Simulation summary

NbCuSi<sub>2</sub> (P4/nmm); r2SCAN meta-GGA; high-energy cut-off of the phonon spectrum 54 meV